Computed values

| compound | space group | case | functional | remark | result | experiment |
|---|---|---|---|---|---|---|
| BaCo2S3 | Cmcm | - | DFT (PBEsol) | - | average DOS within approximately ±0.4 eV of the Fermi level 0.760 states/eV per atom; spin polarisation near the Fermi level 3.63 %; largest atomic spin magnetic moment 0.793 μ_B | - |
| cubic K₃MoSe₄ | I4̄3m, no. 217 | - | DFT (r2SCAN) | - | lattice parameter a 7.979 Å; crystal density 3.459 g/cm3; average nearest-neighbor distance 2.707 Å; mean separation ⟨d⟩ between potassium and its 4 closest neighbors 3.258 Å | - |
| cubic H₆IrNaPb | F4̄3m, no. 216 | (110) surface plane, 7.8 Å thick | hybrid DFT (HSE06) | - | slab thickness between the outermost nuclei 7.421 Å; separation of the closest pair of atoms 1.642 Å | - |
| Mg2Pd2In3 | C2/m | (100) surface, 13.7 Å film | DFT (r2SCAN) | - | surface energy γ 0.95 J m-2 | - |
| 6H-zinc monosulfide | - | S-site Si (site 1 of 3), 1-in-24 replacement | DFT (PBEsol) | doubtful: the moment doesn't fit the electron count, so bands are partly filled on this k-mesh | theoretical widest gap in the density of states around E_F 0.812 eV; theoretical energy gap between occupied and unoccupied states 0.000 eV | undoped ZnS (6H, P63mc): band gap = 3.84 eV |
| cubic Cs₂F₆RuTl | Fm3̄m, no. 225 | (110) surface plane, 6.5 Å thick | hybrid DFT (HSE06) | - | theoretical bandgap energy 2.75 eV | - |
| tetragonal BaBiCdF | P4/nmm, no. 129 | (100) surface plane, 9.3 Å thick | hybrid DFT (HSE06) | - | ionization potential 3.09 eV | - |
| MgSc4Ag2Zn | R-3m | Pb substituting for Mg, 1 in 4 | DFT (PBEsol) | - | average DOS within approximately ±0.4 eV of the Fermi level 1.029 states/eV per atom | - |
| MgLa2NbO6 | R-3 | (11-20) surface, 11.4 Å film | hybrid DFT (HSE06) | - | electron affinity 2.58 eV | - |
| monoclinic Cd₃Hg₂S₃Se₂ | C2, no. 5 | - | r2SCAN+rVV10 | - | effective mass of electrons 0.07 mₑ | - |
| VRu3 | P63/mmc | (0001) surface, 4.2 Å film | hybrid DFT (HSE06) | - | theoretical bandgap energy 0.00 eV | - |
| orthorhombic CaFeGaO₄ | Cmcm, no. 63 | neutral vacancy on the O sublattice (4-fold site), 28-atom supercell | DFT (r2SCAN) | doubtful: the moment doesn't fit the electron count, so bands are partly filled on this k-mesh | total spin magnetic moment of the cell 1.276 μ_B; largest atomic spin magnetic moment 3.826 μ_B | - |
| tetragonal Al₂CMn₂Y | P4/mmm, no. 123 | neutral Mn on the Al site, 24-atom supercell | PBEsol+DMFT | - | maximum long-time d-shell magnetic moment in the paramagnetic phase 3.419 μ_B; largest instantaneous d-electron local moment 3.610 μ_B | - |
| orthorhombic B₂La₃N₄ | Immm, no. 71 | (100) surface plane, 3.6 Å thick | DFT (PBEsol) | - | vacuum work function 2.52 eV | - |
| tetragonal GeVY | P4/nmm, no. 129 | - | DFT (PBEsol) | - | atomic volume 18.9 Å3/atom | - |
| KNa2YI6 | R3 | neutral I vacancy (site 1 of 2), 30-atom cell | DFT (PBEsol) | - | total spin magnetic moment of the cell 1 μ_B; largest atomic spin magnetic moment 0.161 μ_B | - |
| stannite Cu₂HgSiTe₄ | - | Cu-site Zn, 1-in-8 replacement | optB88-vdW | - | theoretical energy gap between occupied and unoccupied states 0.000 eV | - |
| cubic Al₁₂W | Im3̄, no. 204 | Al-site Pb, 1-in-24 replacement | r2SCAN+SOC | doubtful | substitution energy 1.35 eV | - |
| BaSrW2O8 | I-4m2 | (100) surface, 3.9 Å film | hybrid DFT (HSE06) | - | electron affinity 2.03 eV | - |
| hexagonal AlTi₂ | P6̄2m, no. 189 | neutral vacancy on the Al sublattice, 36-atom supercell | HSEsol | - | average DOS within approximately ±0.4 eV of the Fermi level 0.537 states/eV per atom | - |
| tetragonal B₂Co₂La | I4/mmm, no. 139 | - | DFT (PBEsol) | - | average DOS within approximately ±0.4 eV of the Fermi level 0.439 states/eV per atom | - |
| hexagonal niobium diboride | - | Nb-site Mg, 1-in-8 replacement | PBEsol+DMFT | - | maximum long-time d-shell magnetic moment in the paramagnetic phase 0.089 μ_B; largest instantaneous d-electron local moment 1.679 μ_B | - |
| tetragonal As₂Ga₄NP | I4̄2m, no. 121 | (100) surface plane, 10.6 Å thick | DFT (PBEsol) | - | ionization potential 4.84 eV | - |
| cubic Au₄Mg₃Sn | Im3̄m, no. 229 | - | WC | - | average DOS within approximately ±0.4 eV of the Fermi level 0.291 states/eV per atom | - |